First-principles data

Crystal; Symmetry; Case; Theory; Result
HfSnS4; P3m1; +0.75% biaxial strain in the (0001) plane; GW (G0W0 from HSE06); calculated smallest direct gap 2.991 eV
Ge2PdSiSr; #42; -; vdW-DF3-opt1; volume per atom 19.7 Å3/atom